Relaxed structures from a DFT study of RhCp(CO) adsorbed on Rh(100)

They can include metastable forms and reference structures, such as a clean host or a free molecule. Learned potentials proposed many of the starting structures, and made any amorphous part.

A slab (C6H5ORh81), relaxed in rev-vdW-DF2 with the first 48 atoms held:
93
Lattice="10.7803 0 0 0 10.7803 0 0 0 25" pbc="T T F"
Rh 0 0 6
Rh 2.695 0 6
Rh 5.39 0 6
Rh 8.085 0 6
Rh 0 2.695 6
Rh 2.695 2.695 6
Rh 5.39 2.695 6
Rh 8.085 2.695 6
Rh 0 5.39 6
Rh 2.695 5.39 6
Rh 5.39 5.39 6
Rh 8.085 5.39 6
Rh 0 8.085 6
Rh 2.695 8.085 6
Rh 5.39 8.085 6
Rh 8.085 8.085 6
Rh 1.347 1.347 7.906
Rh 4.043 1.347 7.906
Rh 6.738 1.347 7.906
Rh 9.433 1.347 7.906
Rh 1.347 4.043 7.906
Rh 4.043 4.043 7.906
Rh 6.738 4.043 7.906
Rh 9.433 4.043 7.906
Rh 1.347 6.738 7.906
Rh 4.043 6.738 7.906
Rh 6.738 6.738 7.906
Rh 9.433 6.738 7.906
Rh 1.347 9.433 7.906
Rh 4.043 9.433 7.906
Rh 6.738 9.433 7.906
Rh 9.433 9.433 7.906
Rh 0 0 9.811
Rh 2.695 0 9.811
Rh 5.39 0 9.811
Rh 8.085 0 9.811
Rh 0 2.695 9.811
Rh 2.695 2.695 9.811
Rh 5.39 2.695 9.811
Rh 8.085 2.695 9.811
Rh 0 5.39 9.811
Rh 2.695 5.39 9.811
Rh 5.39 5.39 9.811
Rh 8.085 5.39 9.811
Rh 0 8.085 9.811
Rh 2.695 8.085 9.811
Rh 5.39 8.085 9.811
Rh 8.085 8.085 9.811
Rh 1.35 1.346 11.717
Rh 6.74 1.341 11.719
Rh 9.442 1.332 11.719
Rh 4.038 1.352 11.723
Rh 1.357 4.043 11.724
Rh 9.438 4.043 11.73
Rh 6.745 4.064 11.746
Rh 1.347 6.734 11.726
Rh 9.419 6.719 11.748
Rh 1.34 9.432 11.714
Rh 4.034 9.429 11.718
Rh 6.74 9.425 11.727
Rh 9.427 9.413 11.727
Rh 4.06 4.065 11.76
Rh 4.054 6.733 11.76
Rh 6.732 6.722 11.791
Rh 2.681 0.008 13.547
Rh 5.381 0.022 13.524
Rh 0.018 2.68 13.542
Rh 2.687 2.687 13.548
Rh 2.648 8.092 13.547
Rh 0.001 10.776 13.549
Rh 8.097 10.757 13.535
Rh 5.411 2.685 13.574
Rh 8.088 2.656 13.554
Rh 0.026 5.378 13.552
Rh 2.679 5.388 13.563
Rh 8.123 8.092 13.575
Rh 10.776 8.085 13.55
Rh 5.372 5.341 13.742
Rh 8.168 5.298 13.747
Rh 5.263 8.209 13.656
Rh 6.736 6.984 15.336
C 6.051 2.949 15.568
C 7.532 2.901 15.564
C 5.473 8.521 15.61
C 8.024 4.274 15.761
C 5.654 4.354 15.769
H 8.052 2.057 16.037
H 5.483 2.143 16.053
C 6.876 5.112 16.116
H 9.009 4.449 16.2
H 4.702 4.581 16.254
O 5.027 9.113 16.529
H 6.911 5.718 17.068

A slab (C6H5ORh81), relaxed in rev-vdW-DF2 with the first 48 atoms held:
93
Lattice="10.7803 0 0 0 10.7803 0 0 0 25" pbc="T T F"
Rh 0 0 6
Rh 2.695 0 6
Rh 5.39 0 6
Rh 8.085 0 6
Rh 0 2.695 6
Rh 2.695 2.695 6
Rh 5.39 2.695 6
Rh 8.085 2.695 6
Rh 0 5.39 6
Rh 2.695 5.39 6
Rh 5.39 5.39 6
Rh 8.085 5.39 6
Rh 0 8.085 6
Rh 2.695 8.085 6
Rh 5.39 8.085 6
Rh 8.085 8.085 6
Rh 1.347 1.347 7.906
Rh 4.043 1.347 7.906
Rh 6.738 1.347 7.906
Rh 9.433 1.347 7.906
Rh 1.347 4.043 7.906
Rh 4.043 4.043 7.906
Rh 6.738 4.043 7.906
Rh 9.433 4.043 7.906
Rh 1.347 6.738 7.906
Rh 4.043 6.738 7.906
Rh 6.738 6.738 7.906
Rh 9.433 6.738 7.906
Rh 1.347 9.433 7.906
Rh 4.043 9.433 7.906
Rh 6.738 9.433 7.906
Rh 9.433 9.433 7.906
Rh 0 0 9.811
Rh 2.695 0 9.811
Rh 5.39 0 9.811
Rh 8.085 0 9.811
Rh 0 2.695 9.811
Rh 2.695 2.695 9.811
Rh 5.39 2.695 9.811
Rh 8.085 2.695 9.811
Rh 0 5.39 9.811
Rh 2.695 5.39 9.811
Rh 5.39 5.39 9.811
Rh 8.085 5.39 9.811
Rh 0 8.085 9.811
Rh 2.695 8.085 9.811
Rh 5.39 8.085 9.811
Rh 8.085 8.085 9.811
Rh 1.347 1.349 11.725
Rh 6.733 1.346 11.729
Rh 4.03 1.354 11.711
Rh 1.345 4.043 11.728
Rh 4.041 4.043 11.731
Rh 6.735 4.043 11.729
Rh 9.433 4.043 11.724
Rh 1.347 6.736 11.725
Rh 4.03 6.731 11.711
Rh 6.733 6.739 11.729
Rh 1.37 9.433 11.739
Rh 4.052 9.433 11.736
Rh 6.757 9.433 11.743
Rh 9.448 9.433 11.743
Rh 9.42 1.332 11.75
Rh 9.42 6.754 11.75
Rh 2.692 2.696 13.55
Rh 5.389 2.699 13.548
Rh 2.692 5.389 13.55
Rh 5.389 5.386 13.548
Rh 0.035 0.007 13.553
Rh 2.701 0.016 13.589
Rh 8.136 0.042 13.597
Rh 5.411 0.052 13.644
Rh 0.004 2.698 13.556
Rh 8.085 2.713 13.554
Rh 0.004 5.387 13.556
Rh 8.085 5.372 13.554
Rh 5.411 8.033 13.644
Rh 8.136 8.043 13.597
Rh 0.035 8.078 13.553
Rh 2.701 8.069 13.588
C 6.062 9.433 14.919
O 7.206 9.433 15.433
Rh 4.062 9.432 15.474
H 1.671 8.065 16.587
H 1.657 10.776 16.584
C 2.498 8.707 16.885
C 2.49 10.145 16.883
C 3.776 8.271 17.359
C 3.764 10.595 17.357
H 4.076 0.85 17.46
H 4.1 7.239 17.465
C 4.558 9.437 17.641
H 5.589 9.443 17.987

A slab (C6H5ORh81), relaxed in rev-vdW-DF2 with the first 48 atoms held:
93
Lattice="10.7803 0 0 0 10.7803 0 0 0 25" pbc="T T F"
Rh 0 0 6
Rh 2.695 0 6
Rh 5.39 0 6
Rh 8.085 0 6
Rh 0 2.695 6
Rh 2.695 2.695 6
Rh 5.39 2.695 6
Rh 8.085 2.695 6
Rh 0 5.39 6
Rh 2.695 5.39 6
Rh 5.39 5.39 6
Rh 8.085 5.39 6
Rh 0 8.085 6
Rh 2.695 8.085 6
Rh 5.39 8.085 6
Rh 8.085 8.085 6
Rh 1.347 1.347 7.906
Rh 4.043 1.347 7.906
Rh 6.738 1.347 7.906
Rh 9.433 1.347 7.906
Rh 1.347 4.043 7.906
Rh 4.043 4.043 7.906
Rh 6.738 4.043 7.906
Rh 9.433 4.043 7.906
Rh 1.347 6.738 7.906
Rh 4.043 6.738 7.906
Rh 6.738 6.738 7.906
Rh 9.433 6.738 7.906
Rh 1.347 9.433 7.906
Rh 4.043 9.433 7.906
Rh 6.738 9.433 7.906
Rh 9.433 9.433 7.906
Rh 0 0 9.811
Rh 2.695 0 9.811
Rh 5.39 0 9.811
Rh 8.085 0 9.811
Rh 0 2.695 9.811
Rh 2.695 2.695 9.811
Rh 5.39 2.695 9.811
Rh 8.085 2.695 9.811
Rh 0 5.39 9.811
Rh 2.695 5.39 9.811
Rh 5.39 5.39 9.811
Rh 8.085 5.39 9.811
Rh 0 8.085 9.811
Rh 2.695 8.085 9.811
Rh 5.39 8.085 9.811
Rh 8.085 8.085 9.811
Rh 4.033 1.348 11.724
Rh 6.732 1.347 11.73
Rh 9.426 1.368 11.746
Rh 4.043 4.04 11.726
Rh 6.751 4.024 11.748
Rh 1.356 6.734 11.718
Rh 4.05 6.737 11.714
Rh 6.743 6.718 11.727
Rh 9.431 6.73 11.727
Rh 1.352 9.437 11.723
Rh 4.04 9.431 11.717
Rh 6.728 9.418 11.719
Rh 9.431 9.427 11.719
Rh 1.33 1.371 11.761
Rh 1.336 4.038 11.76
Rh 9.438 4.028 11.79
Rh 2.742 5.397 13.547
Rh 5.394 5.39 13.55
Rh 0.009 8.107 13.524
Rh 2.709 8.093 13.547
Rh 5.389 8.081 13.549
Rh 8.074 8.062 13.535
Rh 2.703 10.772 13.548
Rh 5.372 10.765 13.543
Rh 2.712 2.692 13.563
Rh 5.364 2.683 13.552
Rh 8.047 5.398 13.573
Rh 8.084 10.741 13.554
Rh 10.76 10.771 13.574
Rh 0.016 2.648 13.743
Rh 8.002 2.603 13.744
Rh 0.128 5.513 13.656
Rh 9.428 4.294 15.338
C 8.648 0.201 15.563
C 10.128 0.263 15.568
C 10.718 5.807 15.616
C 8.142 1.57 15.757
C 10.512 1.672 15.769
H 8.136 10.134 16.036
C 9.282 2.419 16.111
H 10.703 10.244 16.055
H 7.155 1.736 16.192
H 0.679 1.91 16.259
O 0.402 6.381 16.537
H 9.238 3.03 17.06

A slab (C6H5ORh81), relaxed in rev-vdW-DF2 with the first 48 atoms held:
93
Lattice="10.7803 0 0 0 10.7803 0 0 0 25" pbc="T T F"
Rh 0 0 6
Rh 2.695 0 6
Rh 5.39 0 6
Rh 8.085 0 6
Rh 0 2.695 6
Rh 2.695 2.695 6
Rh 5.39 2.695 6
Rh 8.085 2.695 6
Rh 0 5.39 6
Rh 2.695 5.39 6
Rh 5.39 5.39 6
Rh 8.085 5.39 6
Rh 0 8.085 6
Rh 2.695 8.085 6
Rh 5.39 8.085 6
Rh 8.085 8.085 6
Rh 1.347 1.347 7.906
Rh 4.043 1.347 7.906
Rh 6.738 1.347 7.906
Rh 9.433 1.347 7.906
Rh 1.347 4.043 7.906
Rh 4.043 4.043 7.906
Rh 6.738 4.043 7.906
Rh 9.433 4.043 7.906
Rh 1.347 6.738 7.906
Rh 4.043 6.738 7.906
Rh 6.738 6.738 7.906
Rh 9.433 6.738 7.906
Rh 1.347 9.433 7.906
Rh 4.043 9.433 7.906
Rh 6.738 9.433 7.906
Rh 9.433 9.433 7.906
Rh 0 0 9.811
Rh 2.695 0 9.811
Rh 5.39 0 9.811
Rh 8.085 0 9.811
Rh 0 2.695 9.811
Rh 2.695 2.695 9.811
Rh 5.39 2.695 9.811
Rh 8.085 2.695 9.811
Rh 0 5.39 9.811
Rh 2.695 5.39 9.811
Rh 5.39 5.39 9.811
Rh 8.085 5.39 9.811
Rh 0 8.085 9.811
Rh 2.695 8.085 9.811
Rh 5.39 8.085 9.811
Rh 8.085 8.085 9.811
Rh 1.349 1.343 11.729
Rh 6.736 1.343 11.729
Rh 9.433 1.345 11.729
Rh 4.043 1.367 11.743
Rh 1.363 4.03 11.75
Rh 9.433 4.043 11.724
Rh 4.043 4.058 11.743
Rh 1.346 6.737 11.725
Rh 6.74 6.737 11.725
Rh 9.433 6.735 11.728
Rh 4.043 6.76 11.739
Rh 1.341 9.42 11.711
Rh 4.043 9.443 11.736
Rh 6.745 9.42 11.711
Rh 9.433 9.431 11.731
Rh 6.722 4.03 11.75
Rh 8.086 8.082 13.55
Rh 10.779 8.082 13.55
Rh 8.089 10.779 13.548
Rh 10.776 10.779 13.548
Rh 2.643 0.021 13.644
Rh 5.442 0.02 13.644
Rh 2.653 2.746 13.597
Rh 5.432 2.746 13.597
Rh 8.103 2.695 13.554
Rh 10.762 2.695 13.554
Rh 2.688 5.425 13.553
Rh 5.397 5.425 13.553
Rh 8.088 5.394 13.556
Rh 10.778 5.394 13.556
Rh 2.679 8.091 13.588
Rh 5.406 8.091 13.589
C 4.043 0.671 14.92
O 4.043 1.816 15.434
Rh 4.042 9.452 15.474
H 2.714 7.035 16.578
H 5.425 7.074 16.594
C 3.337 7.874 16.88
C 4.775 7.895 16.889
C 2.873 9.143 17.352
C 5.197 9.177 17.365
H 1.834 9.447 17.45
H 6.225 9.51 17.476
C 4.021 9.948 17.642
H 4.005 0.198 17.987

A slab (C6H5ORh81), relaxed in rev-vdW-DF2 with the first 48 atoms held:
93
Lattice="10.7803 0 0 0 10.7803 0 0 0 25" pbc="T T F"
Rh 0 0 6
Rh 2.695 0 6
Rh 5.39 0 6
Rh 8.085 0 6
Rh 0 2.695 6
Rh 2.695 2.695 6
Rh 5.39 2.695 6
Rh 8.085 2.695 6
Rh 0 5.39 6
Rh 2.695 5.39 6
Rh 5.39 5.39 6
Rh 8.085 5.39 6
Rh 0 8.085 6
Rh 2.695 8.085 6
Rh 5.39 8.085 6
Rh 8.085 8.085 6
Rh 1.347 1.347 7.906
Rh 4.043 1.347 7.906
Rh 6.738 1.347 7.906
Rh 9.433 1.347 7.906
Rh 1.347 4.043 7.906
Rh 4.043 4.043 7.906
Rh 6.738 4.043 7.906
Rh 9.433 4.043 7.906
Rh 1.347 6.738 7.906
Rh 4.043 6.738 7.906
Rh 6.738 6.738 7.906
Rh 9.433 6.738 7.906
Rh 1.347 9.433 7.906
Rh 4.043 9.433 7.906
Rh 6.738 9.433 7.906
Rh 9.433 9.433 7.906
Rh 0 0 9.811
Rh 2.695 0 9.811
Rh 5.39 0 9.811
Rh 8.085 0 9.811
Rh 0 2.695 9.811
Rh 2.695 2.695 9.811
Rh 5.39 2.695 9.811
Rh 8.085 2.695 9.811
Rh 0 5.39 9.811
Rh 2.695 5.39 9.811
Rh 5.39 5.39 9.811
Rh 8.085 5.39 9.811
Rh 0 8.085 9.811
Rh 2.695 8.085 9.811
Rh 5.39 8.085 9.811
Rh 8.085 8.085 9.811
Rh 1.343 1.347 11.709
Rh 4.036 1.347 11.718
Rh 9.407 1.347 11.741
Rh 1.352 4.049 11.718
Rh 4.056 4.045 11.721
Rh 6.75 4.037 11.741
Rh 9.414 4.037 11.743
Rh 1.349 6.738 11.716
Rh 4.049 6.738 11.72
Rh 6.739 6.738 11.733
Rh 9.431 6.738 11.723
Rh 1.352 9.426 11.718
Rh 4.056 9.43 11.721
Rh 6.75 9.438 11.741
Rh 9.413 9.438 11.743
Rh 6.754 1.348 11.799
Rh 2.672 2.726 13.525
Rh 0.011 5.403 13.543
Rh 2.694 5.402 13.545
Rh 0.011 8.072 13.543
Rh 2.694 8.073 13.545
Rh 2.672 10.749 13.525
Rh 0.014 0.011 13.551
Rh 0.015 2.683 13.551
Rh 5.3 2.727 13.635
Rh 5.385 5.393 13.552
Rh 8.089 5.409 13.558
Rh 5.385 8.082 13.552
Rh 8.089 8.067 13.558
Rh 5.3 10.748 13.636
Rh 8.181 2.774 13.781
Rh 8.18 10.702 13.781
C 4.694 1.347 15.115
Rh 6.709 1.349 15.309
C 10.579 2.087 15.549
C 10.575 0.604 15.55
C 9.195 0.165 15.837
C 9.201 2.535 15.834
O 3.798 1.348 15.926
H 0.638 0.065 16.005
H 0.646 2.622 16.005
C 8.453 1.353 16.318
H 9.04 3.516 16.287
H 9.028 9.966 16.291
H 8.009 1.355 17.334

A slab (C6H5ORh81), relaxed in rev-vdW-DF2 with the first 48 atoms held:
93
Lattice="10.7803 0 0 0 10.7803 0 0 0 25" pbc="T T F"
Rh 0 0 6
Rh 2.695 0 6
Rh 5.39 0 6
Rh 8.085 0 6
Rh 0 2.695 6
Rh 2.695 2.695 6
Rh 5.39 2.695 6
Rh 8.085 2.695 6
Rh 0 5.39 6
Rh 2.695 5.39 6
Rh 5.39 5.39 6
Rh 8.085 5.39 6
Rh 0 8.085 6
Rh 2.695 8.085 6
Rh 5.39 8.085 6
Rh 8.085 8.085 6
Rh 1.347 1.347 7.906
Rh 4.043 1.347 7.906
Rh 6.738 1.347 7.906
Rh 9.433 1.347 7.906
Rh 1.347 4.043 7.906
Rh 4.043 4.043 7.906
Rh 6.738 4.043 7.906
Rh 9.433 4.043 7.906
Rh 1.347 6.738 7.906
Rh 4.043 6.738 7.906
Rh 6.738 6.738 7.906
Rh 9.433 6.738 7.906
Rh 1.347 9.433 7.906
Rh 4.043 9.433 7.906
Rh 6.738 9.433 7.906
Rh 9.433 9.433 7.906
Rh 0 0 9.811
Rh 2.695 0 9.811
Rh 5.39 0 9.811
Rh 8.085 0 9.811
Rh 0 2.695 9.811
Rh 2.695 2.695 9.811
Rh 5.39 2.695 9.811
Rh 8.085 2.695 9.811
Rh 0 5.39 9.811
Rh 2.695 5.39 9.811
Rh 5.39 5.39 9.811
Rh 8.085 5.39 9.811
Rh 0 8.085 9.811
Rh 2.695 8.085 9.811
Rh 5.39 8.085 9.811
Rh 8.085 8.085 9.811
Rh 1.354 1.33 11.719
Rh 4.043 1.341 11.718
Rh 6.731 1.33 11.719
Rh 1.35 4.043 11.726
Rh 4.043 4.049 11.719
Rh 6.735 4.043 11.727
Rh 9.433 4.027 11.71
Rh 1.349 6.736 11.733
Rh 4.043 6.734 11.724
Rh 6.737 6.736 11.733
Rh 9.433 6.731 11.733
Rh 4.043 9.433 11.725
Rh 9.433 1.312 11.755
Rh 1.336 9.441 11.758
Rh 6.749 9.441 11.758
Rh 9.433 9.445 11.753
Rh 0.091 2.674 13.521
Rh 2.719 2.695 13.54
Rh 5.366 2.695 13.54
Rh 7.994 2.673 13.521
Rh 2.71 8.074 13.55
Rh 5.375 8.074 13.55
Rh 2.711 -0.001 13.554
Rh 5.375 -0.001 13.554
Rh 8.091 5.327 13.646
Rh 10.775 5.327 13.646
Rh 2.7 5.394 13.556
Rh 5.386 5.394 13.556
Rh 8.092 8.072 13.577
Rh 10.773 8.072 13.577
Rh 0.042 10.771 13.763
Rh 8.043 10.771 13.763
C 9.433 4.532 14.893
Rh 9.433 1.752 15.348
C 8.693 8.396 15.58
C 10.172 8.396 15.58
C 8.246 9.787 15.744
C 10.619 9.787 15.744
O 9.433 3.91 15.955
C 9.433 10.614 16.039
H 8.147 7.578 16.067
H 10.718 7.577 16.067
H 0.801 9.998 16.218
H 7.284 9.999 16.218
H 9.433 0.452 16.993
